Simulation summary

* ZnO [P63mc], N(O) center, 2b position, fractional coordinates 1/3, 2/3, 0.96: r2SCAN with HSE06 band edges (remark: further charges may be stable) unpaired electrons (charge 0) 1, unpaired electrons (charge -1) 0.00
* Y2Mg17 [R-3m], (10-11) surface, ending in half a plane of Mg over 2 Mg, Y, 2 Mg, Mg and Mg: DFT (r2SCAN) tensile surface stress averaged over directions 0.4 N/m
* Sc4Sb3Te [Cmmm], neutral Sc vacancy, site 4g at 0.26 0 0, Sc-rich: r2SCAN+rVV10 unrelaxed formation energy 2.28 eV, change of net moment 0.0 μB
* β-Ga2O3, V(O)^0 center (on the site with bonds of Ga 1.83, Ga 1.94, Ga 1.94 Å), neutral: RPA+ on HSE06's orbitals (remark: this method missed its lab check) formation energy (against half a free O2 molecule) 5.15 eV
* TaI2Cl3 [P-1], interstitial H, in the growth that favours it most: r2SCAN+rVV10 with HSE06 band edges formation energy with Fermi level at valence band top (charge +1) 0.06 eV, formation energy with Fermi level at valence band top (charge 0) 1.52 eV, formation energy with Fermi level at valence band top (charge -1) 3.66 eV
* Fe2MoAl [Fm-3m], (111) surface, ending in half a plane of Fe over Al: DFT (r2SCAN) work function 3.93 eV
* GeTe2 [C2/c], (110) slab, outermost layer Te, subsurface Te and 2 Ge: r2SCAN+rVV10 outer atoms move out from slab middle (Te) -0.04 Å
* β-GaAlO3, V(Al) center: hybrid DFT (HSE06) (remark: further charges may be stable) zero phonon line (electron capture at charge -2) 3.03 eV, relaxation energy (electron capture at charge -2) 1.37 eV, mean phonon energy (electron capture at charge -2) 66 meV, lower bound on the Huang Rhys factor (electron capture at charge -2) 20.8, classical barrier to nonradiative capture (electron capture at charge -2) 0.50 eV, emission peak if radiative (electron capture at charge -2) 1.66 eV
* RbLiHfS3 [Cmcm], N(S) center, Wyckoff site 8f, x = 0, y = 0.38, z = 0.54: r2SCAN with HSE06 band edges transition level above valence band (+2/+1) 0.46 eV, transition level below conduction band (+2/+1) 2.05 eV, transition level above valence band (+1/-1) 0.80 eV, transition level below conduction band (+1/-1) 1.71 eV
* NbPtB [Cmcm], (110) surface, ending in half a plane of Pt over B and, on the other side, ending in half a plane of Pt over Nb: DFT (r2SCAN) mean surface energy 2.97 J/m², mean tensile surface stress averaged over directions 2.7 N/m
* SrCa2P2 [P-3m1]: r2SCAN+rVV10 with HSE06 band edges p type limit above valence band 0.50 eV, n type limit below conduction band -0.51 eV
* SrAu2O4 [I41/a], Li(Sr) center: r2SCAN with HSE06 band edges (remark: further charges may be stable) transition level above valence band (0/-1) 0.63 eV, transition level below conduction band (0/-1) 2.62 eV
* Ca2BiGaO6 [P21/c], N(O) center, 4e site (0.36, 0.21, 0.05): r2SCAN with HSE06 band edges unpaired electrons (charge +3) 0.00, unpaired electrons (charge +2) 1, unpaired electrons (charge +1) 0.00, unpaired electrons (charge 0) 1, unpaired electrons (charge -1) 0.00
* Ga2GeTe [I-42d], Te(Ga) center: r2SCAN+rVV10 with HSE06 band edges unpaired electrons (charge +1) 0.00, unpaired electrons (charge 0) 1, unpaired electrons (charge -1) 0.00
* AgInSeS [Cc], (110) slab, outermost layer Ag, subsurface Se, from the bulk band edges: hybrid DFT (HSE06) ionization potential 5.86 eV
* zinc-blende ZnSe, Si interstitial migration, neutral: hybrid DFT (HSE06) migration barrier (in all three dimensions) 0.66 eV